| crystal | symmetry | system | functional | remark | result | observed |
|---|---|---|---|---|---|---|
| IrTeBr | P3m1 | on the lattice of IrTeCl | rev-vdW-DF2 | - | lowest optical phonon at the zone centre (negative if imaginary) 121.9 cm⁻¹ | - |
| Ca3Ag2Al | No. 65 | - | BEEF-vdW | - | density of states within about 0.2 eV of the Fermi level 0.580 states/eV per atom | - |
| Na2Ga2OSe3 | C2 | - | DFT-r2SCAN | - | energy of formation -1.24 eV/atom | - |
| SnGeSi6 | No. 111 | ε_biax = -2.4% in the (001) plane | DFT-r2SCAN | - | volume 21.4 Å³/atom | - |
| Ti6SeO5 | No. 189 | ε_biax = +1% in the (10-10) plane | DFT-r2SCAN | - | strain normal to the (10-10) plane -0.668 % | - |
| Ag2CdI4 | I-42m | -2.4% biaxial strain in the (100) plane | DFT-HSE06 | without LO-TO splitting | top optical phonon 144 cm-1 | - |
| Ag2ZnGeTe4 | I-4 | +3.6% shear strain between [100] and [001] | DFT-r2SCAN | - | lowest optical phonon at the zone centre (negative if imaginary) 27.42 cm⁻¹ | - |
| Zr3HfCu2 | No. 123 | - | optB88-vdW | - | volume 19.2 Å³/atom | - |
| Mg3CdO4 | Cmmm | - | r²SCAN+D3(BJ)-ATM | - | mean electron mass 0.31 m_e | - |
| Fe3InAl2 | No. 123 | - | DFT-PBEsol | - | energy of formation -0.10 eV/atom | - |
| VPtNi | No. 187 | - | DFT (LDA) | - | density of states within about 0.2 eV of the Fermi level 0.727 states/eV per atom; mean Fermi velocity 4.140 10⁵ m/s | - |
| Li2PbGeS3Se | No. 8 | ε_biax = +1% in the (010) plane | DFT-PBEsol | - | volume 21.2 Å³/atom | - |
| ZnSnAsSb | No. 160 | - | BEEF-vdW | - | energy of formation -0.10 eV/atom | - |
| YPdLi4 | F-43m | - | r²SCAN-L | - | density of states within about 0.2 eV of the Fermi level 0.860 states/eV per atom | - |
| V2CGe | No. 12 | - | SevenNet-0 (machine-learned potential) | doubtful: the cell is unstable against strain in DFT | bulk modulus 176 GPa | V2CGe (MAX phase, P63/mmc): bulk modulus = 165 GPa |
| LuTa2Ru3 | No. 123 | - | DFT-PBEsol | - | resistivity times mean free path, ρλ (in the basal plane) 10.88 10⁻¹⁶ Ω m²; resistivity times mean free path, ρλ (along c) 22.40 10⁻¹⁶ Ω m²; Poisson's ratio (Hill average) 0.344; longitudinal speed of sound in a polycrystal 4.605 km/s; transverse speed of sound in a polycrystal 2.244 km/s; elastic Debye temperature 296.4 K | - |